Within B2GP-PLYP-D3(BJ)//ωB97X-D3(BJ), the Ru(CO)₄⁻ + I dissociation channel of electron attachment to an isolated RuI(CO)₄ molecule (remark: not checked against measurements) is found to have a thermochemical threshold energy at 0 K of -0.13 eV.

Within PBE0-D3(BJ)//ωB97X-D3(BJ), the gas-phase dissociative ionization e⁻ + AlMe3(OH2) → AlMe2(OH2) + CH3⁺ + 2 e⁻ (remark: not checked against measurements) is found to have a thermochemical threshold energy at 0 K of 13.50 eV.